PBE+D3(BJ) predicts that a neutral P-on-Ga antisite (next to 3 As and 1 P) in Ga3P2As (P3m1) (24-atom cell, from the pure elements) (remark: doubtful: it includes the strain energy of another functional's geometry) has a formation energy of 2.33 eV.

PBEsol gives neutral S<sub>i</sub> in NaCl-type CdS (32-site supercell, μ_S at the S-rich limit) a formation energy of 1.40 eV.